Computed values

Q: What does SG4 give for rhombohedral ordered Na0.5Li0.5TaO3 [R3, rhombohedral] (R3-type order, 46% pairs of dissimilar atoms)?
A: The total energy with respect to the R3 configuration with 100% unlike-atom pairs is 20.64 meV per atom.